r2SCAN+rVV10//rev-vdW-DF2 run on reaction Ti(N(CH3)2)2Cl2* + SiCl3* → Ti(N(CH3)2)2Cl* + SiCl4* on Si/Ti-terminated C54-TiSi2(131) (axes a < b < c) (remark: this method puts whole depositions too far uphill) finished: reaction energy (each species adsorbed separately) = 1.50 eV
rev-vdW-DF2//r2SCAN+rVV10 run on initially bare Ru(10-10), after adsorbing 26.2 F per nm², removal of one surface atom as RuF4(g), 0.92 nm² cell (remark: not checked against measurements; a rebuilt layer, which a real surface needn't reach; an upper bound; its electronic state is in doubt) finished: removal energy (at the easiest site found, with any ligands taken from the surface) = 1.95 eV
r2SCAN ΔSCF on HSE06 geometries run on a-HfO2-coated a-InGaZnO4, Hf atom (bonded to 5 O at 2.05 to 2.12 Å; 2.1 Å from the defect's centre; 1.3 Å into the amorphous HfO2 from the interface) at an O vacancy (charge 0; 1.8 Å into the amorphous HfO2 from the interface) in a stack (remark: atoms' shifts narrowly missed their lab check; one small model of the interface; this charge may be bound only by the small cell; the frozen core made Hf's shifts 21% too large in test molecules) finished: core-level Hf 4f binding-energy shift (relative to the same atom without the defect) = -0.59 eV
harmonic transition-state theory on optB88-vdW//rev-vdW-DF2 run on reaction H2* + F* → HF* + H* on Si-terminated ZrSi2(021) (axes c < a < b) (remark: the same calculation in rev-vdW-DF2 missed its lab check on barriers) finished: log10 of the forward rate constant in s⁻¹ (200 °C, per site at unit coverages) = 1.0, log10 of the forward rate constant in s⁻¹ (300 °C, per site at unit coverages) = 3.1, log10 of the forward rate constant in s⁻¹ (400 °C, per site at unit coverages) = 4.5, log10 of the backward rate constant in s⁻¹ (300 °C, per site at unit coverages) = 8.6
ωB97M-V//r2SCAN+rVV10 run on amorphous SiO2 with 4.1 OH per nm², etch step (*O)2Si(OH)2 + HF(g) + H2O(g) → (*O)SiF(OH)2 + *OH + H2O(g) (HF breaking the Si-O back bond, with H2O as the proton's relay), at a site where one Si atom starts bonded to O at 1.60, O at 1.63, O at 1.64, O at 1.64 Å, 1.45 nm² cell (remark: r2SCAN+rVV10 missed its lab check on barriers; one patch of a glass that a learned potential made; one site of one small amorphous model; the surface is metastable, as it has a lower form) finished: activation barrier (from the adsorbed state) = 0.82 eV, transition-state energy (relative to the separated reactants) = -0.46 eV, reverse barrier (from the adsorbed products) = 0.68 eV
harmonic transition-state theory on rev-vdW-DF2 run on HBr_ads → Br_ads + H_ads on HfN(100), Hf/N-terminated (remark: this method missed its lab check on barriers; probably too high; no saddle, as the path falls straight to the products; a reactant or product has no intact minimum) finished: log10 of the backward rate constant in s⁻¹ (300 °C, per site at unit coverages) = -7.1
r²SCAN run on an As vacancy near the interface of Al2O3 on In0.5Ga0.5As(110), 5.0 Å into the In0.5Ga0.5As from interface 1, the upper (110) face of In0.5Ga0.5As against Al2O3, at a site bonded to 2 Ga + 2 In (remark: one site in one model; a metastable level in HSE06; includes a wider rearrangement of the stack; the same calculation in HSE06 missed its lab check) finished: transition level above valence band of In0.5Ga0.5As (0/-1) = 0.07 eV
harmonic transition-state theory on RPBE//rev-vdW-DF2 run on the reaction Ni(tmeda)Cl2* → NiCl2* + tmeda* on Al/Ni-terminated NiAl(110) precovered with 3.0 CH3CH(CH2)CH3 per nm², 1.64 nm² cell, tmeda: tetramethylethylenediamine (remark: the path may rise further; any barrier to entering the layer is left out; only an estimate, as no saddle converged; may be too fast, as any rise to the separated fragments isn't counted; may be bound too weakly, as this method favours another spin) finished: log10 of the reaction probability per collision from the gas (300 °C, if the layer doesn't block it) = -23.4
r²SCAN run on amorphous phase of In-Ga-Zn-O with 5:1:3 cation stoichiometry, O atom (bonded to 2 In and 1 Ga; 3.18 Å from the defect) at an O vacancy with one H 2.5 Å away (charge -1; as H on metal; the missing O was bonded to 3 In and 1 Zn; the metals nearest to the vacant site are In at 1.6 Å, In at 1.8 Å, Zn at 2.7 Å, In at 2.7 Å and In at 3.3 Å) (remark: such values missed their lab check; a learned potential made the glass; metals trap two of the electrons, and in HSE06 such forms are almost never as stable as charge +1) finished: quadrupole coupling C_Q of ¹⁷O = 3.58 MHz, field-gradient asymmetry η = 0.80
DD-RSH-CAM run on ordered In0.25Al0.75P [P-43m, cubic], erbium replacing aluminum, alloy with an ordered atomic arrangement finished: only stable charge = 0.00 e
HSE06 run on rhombohedral LaAlO3 [R-3c], interstitial N (remark: a lower state may be missing; this method missed its lab check on levels) finished: zero phonon line (electron capture at charge 0) = 2.81 eV, relaxation energy (electron capture at charge 0) = 1.23 eV, mean phonon energy (electron capture at charge 0) = 90 meV, lower bound on the Huang Rhys factor (electron capture at charge 0) = 13.6, classical barrier to nonradiative capture (electron capture at charge 0) = 0.51 eV, emission peak if radiative (electron capture at charge 0) = 1.58 eV
r2SCAN-D4/SMD//B3LYP-D4 run on the aqueous reaction HF + Si(OH)3(SiH(SiH3)2) → SiF(OH)3 + SiH2(SiH3)2, undissociated molecules at 1 mol/L in pure water, no explicit solvent (remark: checked against only a few measurements; the continuum hydrates HF too weakly) finished: Gibbs energy of reaction at 25 °C = -151.4 kJ/mol
HSE06 run on chlorine substituting for oxygen in amorphous indium gallium zinc oxide (In:Ga:Zn = 1:3:2), parent site O, CN = 3: Ga (1.85 Å), In (2.09 Å), In (2.09 Å) (remark: a learned potential made the glass; not checked against measurements; one site in one model) finished: Fermi level, counted upwards from the conduction band minimum, at which the ion takes two electrons and parts into a neutral O vacancy and a distant ion (charge +1) = 0.28 eV
r2SCAN+rVV10 run on Si dangling bond back-bonded to two O and one Ge near the SiO2/Ge(001) interface, 1.1 Å into the amorphous SiO2 from interface 2, total charge 0, reaction: Si• + NH3 → Si-NH2 + H (remark: one path at one site in one model; the bonds that change differ from those named; the released atom ends up bonded, not free; the products have a lower arrangement; not checked against measurements) finished: reverse barrier = 0.30 eV
PBE0-D3(BJ)//ωB97X-D3(BJ) run on reactant complex of the gas-phase ligand exchange Ir(Me-amd)(CO)2 + AlCl3 → IrCl(CO)2 + Al(Me-amd)Cl2, singlet; Me-amd: N,N'-dimethylacetamidinate (remark: not checked against measurements) finished: enthalpy at 298 K relative to the separated reactants = -156.0 kJ/mol
PBEsol run on hydroxylated m-HfO2(-111) surface (OH coverage: 2.3 nm⁻² terminal, 2.3 nm⁻² bridging), band of the skeletal bend at C bonded to C and three F (mixed with the symmetric C-F stretch of CF bonded to C and two F; skeletal bend at C bonded to C and two O; the highest in wavenumber of 4 such; one mode per cell) at the reacting site after the step OH* + CF3COOH → O2CCF3* + H2O, simulation cell of 1.3 nm² (remark: not checked against measurements; the product may have lower forms) finished: infrared intensity (per cell, field normal to the surface) = 32 km/mol
r2SCAN ΔSCF run on a-InGaO (In:Ga = 1:2), nearest metal to an H on metal at an O vacancy holding one H (charge +1) (remark: not checked against measurements; a learned potential made the glass; some sites aren't minima in HSE06; some sites include a lasting rearrangement of the glass) finished: scatter (1σ) of the core-level Ga 2p binding-energy shift (over 21 sites where that is Ga) = 0.24 eV
LAK on r2SCAN geometries run on a-InZnO (In:Zn = 1:2), O atom (bonded to 2 In and 2 Zn; 2.69 Å from the defect) at interstitial H (charge -1; as a hydroxyl; nearest metals Zn at 2.2 Å, In at 2.5 Å, Zn at 2.5 Å, Zn at 2.6 Å and Zn at 2.7 Å) (remark: such values missed their lab check; a learned potential made the glass; it may ionize in a larger cell; metals trap two of the electrons, and in HSE06 such forms are almost never as stable as charge +1; includes a lasting rearrangement of the glass) finished: quadrupole coupling C_Q of ¹⁷O = 2.20 MHz
HSE06 on r2SCAN geometries run on amorphous phase of In-Ga-Zn-O with 1:1:4 cation stoichiometry, Zn atom (bonded to 3 O; to 4 O without the defect; 2.06 Å from the defect) at an O vacancy (charge 0; the missing O was bonded to 3 Zn; nearest metals Zn at 1.6 Å, Zn at 1.7 Å, Zn at 2.1 Å, Zn at 3.0 Å and Zn at 3.0 Å) (remark: such values missed their lab check; a learned potential made the glass) finished: quadrupole coupling C_Q of ⁶⁷Zn = -33.9 MHz
rev-vdW-DF2 run on adsorbed H2 on RhAl(110) (mixed Al/Rh termination, Cl precoverage 6.9 nm⁻²), A = 1.01 nm² finished: shortest bond from adsorbate H to surface Rh = 1.73 Å, H-H bond length within the adsorbate = 0.90 Å
PBEsol run on perovskite-type CaTiO3 in which sodium replaces 4 of the calcium atoms and niobium replaces 4 of the titanium atoms in 8 formula units, single stress-free SQS, space group P1, pseudocubic axes a ≤ b ≤ c, single-domain response at 0 K and constant strain (remark: the same calculation in r2SCAN+rVV10 missed its lab check; the perovskite cell's tilts and polarity may come from its cation order; the cell is polar, so this may be a frozen ferroelectric's response; r2SCAN+rVV10 overestimates undoped CaTiO3's permittivity) finished: lowest principal static permittivity = 91.5, middle principal static permittivity = 124, highest principal static permittivity = 191
LAK ΔSCF on r2SCAN geometries run on monoclinic HfO2(010) between TiN(001) electrodes with 3.7 more O per nm², Ti atom (bonded to 5 N at 2.02 to 2.21 Å and 1 H at 2.10 Å; bonded to the added H; in the electrode's outer plane) at H on O's site (2.0 Å into the monoclinic HfO2(010) from the electrode's outer plane) in a stack (remark: atoms' shifts narrowly missed their lab check; one small model of the interface) finished: core-level Ti 2p3/2 binding energy (from the Fermi level, calibrated to one measured line) = 455.16 eV, core-level Ti 2p binding-energy shift (relative to the mean line inside the electrode without the defect) = 0.33 eV
r²SCAN run on GaN, indium replacing gallium complexed with silicon replacing gallium, charge +1, C1 symmetry, local vibrational mode: the 7th highest of 7, in a phonon gap (remark: its lab check passed, but had no case like this) finished: isotope shift of the harmonic wavenumber (³⁰Si in place of ²⁸Si at the defect's Si) = -5.6 cm-1, isotope shift of the harmonic wavenumber (¹⁵N in place of ¹⁴N at an N 1.79 Å from the defect's Si) = -1.8 cm-1
rev-vdW-DF2 run on reaction Ni(acac)2* → Ni(CH3C(O)CHC(CH2)O)(acac)* + H* on Ni/Si-terminated NiSi(111) precovered with 3.9 I per nm², 1.54 nm² cell, acac: acetylacetonate (remark: this method missed its lab check on clean surfaces' barriers; it binds differently on the clean surface) finished: energy of the transition state less that on the clean surface, both relative to the gas = 1.48 eV
PBEsol at r2SCAN's lattice run on hexagonal La2O3 [P-3m1], Ge on La's site next to interstitial O, charge -1, C1 but nearly Cs symmetry (remark: the structure may be metastable in r2SCAN; the structure changed as it relaxed) finished: bond length O-Ge (at the defect) = 1.751 Å
r2SCAN with semicore states run on amorphous phase of In-Ga-Zn-O with 2:1:3 cation stoichiometry, O atom (bonded to 1 Ga and 2 Zn at 1.86 to 1.92 Å), pristine structure from quench run 3 (remark: such values missed their lab check; a learned potential made the glass) finished: quadrupole coupling C_Q of ¹⁷O = 4.27 MHz
rev-vdW-DF2 run on acetylacetonate release SiCl2OC(CH3)(CHC(CH3)(O))* → acac* + SiCl2* on mixed Co/Si-terminated CoSi2(110), acac: acetylacetonate finished: O-Si distance in the transition state (breaking bond) = 3.19 Å, magnitude of the transition state's imaginary frequency (rigid slab) = 14 cm-1, net Bader charge on the adsorbate in the transition state = -2.09 e, zero-point correction to the forward barrier = -0.01 eV
r²SCAN run on a-InGaO (In:Ga = 3:1), O atom (bonded to 3 In and 1 Ga; 3.58 Å from the defect) at an O vacancy holding one H (charge -1; as H on metal; the missing O was bonded to 3 In and 1 Ga; nearest metals In at 1.9 Å, In at 2.0 Å, Ga at 2.1 Å, In at 2.7 Å and Ga at 3.7 Å) (remark: not checked against measurements; a learned potential made the glass; it may ionize in a larger cell; metals trap two of the electrons, and in HSE06 such forms are almost never as stable as charge +1; without the cell's charged background, about 0.2 eV higher per unit of positive charge; with the core hole its sign may differ) finished: initial-state O 1s binding-energy shift (relative to its element's mean in the defect-free film) = 0.93 eV, initial-state O 1s binding-energy shift (relative to the same atom without the defect) = -0.03 eV
ωB97M-V/SMD//B3LYP-D4 with 12 explicit outer waters and a learned potential's vibrations run on aqueous conversion of [Pb(C3H2O4)(OH)(H2O)4]⁻ (pentagonal pyramidal, singlet, ligand bound by 1 carboxyl O) to [Pb(C3H2O4)(OH)(H2O)2]⁻ (seesaw, singlet, ligand bound by 1 carboxyl O), balanced by liquid water; ligand, in any protonation state: malonate (remark: not checked against measurements; unsure by about 10 kJ/mol) finished: standard Gibbs energy change at 25 °C = 15.0 kJ/mol
G0W0@ωB97X-D3(BJ)//ωB97X-D3(BJ) run on gaseous Co(OH)2, name: dihydroxocobalt (remark: not checked against measurements) finished: binding energy of occupied level 7 (counted from the highest, with levels of like energy grouped) = 11.8 eV, binding energy of occupied level 8 (counted from the highest, with levels of like energy grouped) = 11.9 eV, binding energy of occupied level 9 (counted from the highest, with levels of like energy grouped) = 12.4 eV, binding energy of occupied level 10 (counted from the highest, with levels of like energy grouped) = 13.5 eV, binding energy of occupied level 11 (counted from the highest, with levels of like energy grouped) = 14.5 eV, binding energy of occupied level 12 (counted from the highest, with levels of like energy grouped) = 14.9 eV
r²SCAN run on amorphous InGaZnO4 with a low mass density of 5.24 g cm⁻³, O atom (bonded to 2 In and 1 Zn; 3.96 Å from the defect) at interstitial H (charge +1; as a hydroxyl; nearest metals Zn at 2.4 Å, Zn at 2.4 Å, Zn at 2.7 Å, In at 2.8 Å and Ga at 2.9 Å) (remark: such values missed their lab check; a learned potential made the glass; includes a lasting rearrangement of the glass) finished: quadrupole coupling C_Q of ¹⁷O = 3.61 MHz, field-gradient asymmetry η = 0.52
r2SCAN with a full core hole run on amorphous In-Ga-Zn oxide (In:Ga:Zn = 5:1:6), O atom (neighbours Zn at 1.94 Å (which has 3 O), Zn at 1.97 Å (4 O), Zn at 1.99 Å (3 O), Zn at 2.03 Å (4 O); 2.61 Å from the defect) at an O vacancy (charge 0; the missing O was bonded to 2 In and 2 Zn; nearest metals In at 1.7 Å, Zn at 1.7 Å, In at 2.4 Å, Zn at 2.7 Å and Zn at 3.1 Å), 1 eV broadening, energy scale calibrated to ZnO's measured peak (remark: not checked against measurements; a learned potential made the glass) finished: peak cross-section of the O K-edge absorption (1st of 3 peaks) = 1.11 Mb, peak cross-section of the O K-edge absorption (2nd of 3 peaks) = 0.81 Mb, peak cross-section of the O K-edge absorption (3rd of 3 peaks) = 0.39 Mb